DFT results

At the DFT (r2SCAN) level, BaLa2Rh9 [R-3m, no. 166] shows an energy of formation of -0.39 eV per atom.
According to DFT (r2SCAN), Sr2MnCrN4 [Pmmn, no. 59] has an electron mass (along b) of 0.77 m_e, an electron mass (along a) of 1.6 m_e and an electron mass (along c) of 7.0 m_e.